When MnNb3S6 [P6322] is calculated with r2SCAN, the energy of formation is -1.32 eV per atom.